Computed values

When SrO2 [Pnma] is calculated with MGGAC, the reflectance at 589 nm is 6.244 %, the refractive index at 589 nm is 1.666, the k (589 nm) is 0.000, the refractive index at 193 nm is 1.848 and the k (193 nm) is 0.130.

When Fe substituting for Mg (4-fold site) in Mg2Mo3O8 [P63mc] (1 in 4) is calculated with B1WC, the net μ_spin per cell is 4 μB.

When MnFeCo3Ni3 [C2/m] is calculated with DFT (PBEsol), the mean bond length at the Ni site for 12-fold coordination is 2.464 angstrom.

When the (100) surface of Mg2CdZnSe4 [I-42m] (14.8 Å film) is calculated with DFT (PBEsol), the E_vac − E_CBM is 5.34 eV.

When Co8Rh5Ir [C2, no. 5] is calculated with DFT (PBEsol), the mean bond length at the Ir site for 12-fold coordination is 2.601 angstrom and the mean bond length at the Rh site for 12-fold coordination is 2.587 angstrom.

We ran hybrid DFT (HSE06) on substitutional chromium on the copper site in AlCu2Ti [Fm-3m, no. 225] (sublattice concentration 1/16) and found that its substitution energy E_sub is 1.15 eV.

We ran TASK on KHSe3 [P-1] and found that its calculated E_g^dir is 1.423 eV.

We ran DFT (PBEsol) on the (100) surface of Th2NBiO [I-4m2] (8.1 Å film) and found that its nearest-neighbor distance averaged over all atoms is 2.463 angstrom, its slab thickness d between the centres of the outermost atoms is 6.112 angstrom and its shortest interatomic distance d_min is 2.172 angstrom.

We ran DFT (PBEsol) on Pd substituting for Co in Heusler FeCo2Ge [Fm-3m] (1 in 16) and found that its DOS within ~0.4 eV of E_F is 1.073 states/eV per atom, its spin polarization near E_F is -63.92 %, its net μ_spin per cell is 42.07 μB and its largest local magnetic moment (spin contribution) is 2.818 μB.

We ran PET-OMAD-S (machine-learned potential) on the (110) surface of V3AsN [Cmcm, no. 63] (11.7 Å thick) (remark: doubtful: the cells may differ in a second way, such as a distortion that only some of them made, so their differences needn't come from the stated change) and found that its surface formation energy is 1.98 J/m^2.

We ran DFT (PBEsol) on the (010) surface of Sn4Au4Cu3Ag [C2/m, no. 12] (13.1 Å thick) (remark: doubtful: the k-mesh, or the interpolation on it, may be too coarse) and found that its DOS within ~0.2 eV of E_F is 0.436 states/eV per atom.

When a thin (110)-oriented layer of PdPt3Hf2 (thickness ~7 Å, Au replacing the outermost Pd atoms) is calculated with DFT (PBEsol), the WF is 4.58 eV.

When Zr2Hf3S4Se6 [Cm, no. 8] is calculated with rVV10, the lowest optical phonon frequency at Γ (imaginary shown as negative) is 35.82 cm^-1.

When the (110) surface of TaNaN2 [I-42d, no. 122] (7.5 Å thick) is calculated with DFT (PBEsol), the valence band maximum below the vacuum level is 3.86 eV.

When the (11-20) surface of Mn3N [P-6m2] (3.8 Å film) is calculated with DFT (PBEsol) (remark: doubtful), the net spin moment is 1.12 μB/atom.

When a (10-10) film of AgTl2VCl6 (about 12 Å thick (on the ordered crystal's own axes), with Br for the outermost Cl) is calculated with DFT (r2SCAN), the largest local magnetic moment (spin contribution) is 1.830 μB.

We ran r2SCAN-L on a (0001) film of AsTe2 (about 11 Å thick) and found that its WF is 5.21 eV.

We ran hybrid DFT (HSE06) on the (001) surface of In2PdSr2 [C2/m, no. 12] (11.0 Å thick) and found that its WF is 3.09 eV.

We ran hybrid DFT (HSE06) on a neutral manganese vacancy defect in Mn2TiO6 [P-31m, no. 162] (27 atoms per supercell) (remark: not the ground state) and found that its calculated widest band gap in the vicinity of the Fermi level is 0.454 eV, its calculated ε(lowest unoccupied) − ε(highest occupied) is 0.000 eV, its net μ_spin per cell is 11 μB and its largest local magnetic moment (spin contribution) is 2.918 μB.

When PdSc3Ge3 [C2/m, no. 12] is calculated with hybrid DFT (HSE06), the DOS within ~0.4 eV of E_F is 0.330 states/eV per atom.

We ran r2SCAN+D3(BJ)-ATM on a 2D slab of CaOCl and found that its valence band maximum below the vacuum level is 7.58 eV.

We ran hybrid DFT (HSE06) on the (10-10) surface of Co3FeSc2 [P63/mmc, no. 194] (4.2 Å thick) (remark: doubtful) and found that its WF is 3.18 eV.

When the (111) surface of RuIr3 [Pm-3m] (11.0 Å film) is calculated with r2SCAN+SOC, the calculated E_gap is 0.00 eV.

When In substituting for Ti in TiSe2 [C2/m] (1 in 12) is calculated with HSE06+D3(BJ), the DOS within ~0.4 eV of E_F is 0.127 states/eV per atom.